First-principles data

Ba3SrAs (R-3m), Rb substituting for Ba, 1 in 21 by PBEsol => density of states within about 0.4 eV of the Fermi level 1.183 states/eV per atom
LaN2Rh2Sr (P-4m2), neutral Sr monovacancy, 24-atom simulation cell by r²SCAN-L (remark: doubtful) => density of states within about 0.4 eV of the Fermi level 0.405 states/eV per atom
BaS3Y2 (P-3m1), substitutional Ta on the Y site, 1 out of 8 by r²SCAN => density of states within about 0.4 eV of the Fermi level 0.373 states/eV per atom
C2N2Nb3Ti (I4/mmm), substitutional Hf on the Nb site (next to 2 C and 4 N), 1 out of 12 by r²SCAN => density of states within about 0.4 eV of the Fermi level 0.391 states/eV per atom
HfN4NbTa2 (P3m1) by PBEsol => density of states within about 0.4 eV of the Fermi level 0.232 states/eV per atom
CFe2ScSi (Cmcm) by vdW-DF3-opt1 => density of states within about 0.4 eV of the Fermi level 0.842 states/eV per atom
Au6In2Bi3Sb (Pm) by r²SCAN => density of states within about 0.4 eV of the Fermi level 0.349 states/eV per atom, energy of mixing from Au3InBi2 and Au3InSb2 in the Cmcm structure -1.336 meV/atom
CoGe4Ir (P4/mmm), substitutional Pt on the Ir site, 1 out of 4 by PBEsol => density of states within about 0.4 eV of the Fermi level 0.387 states/eV per atom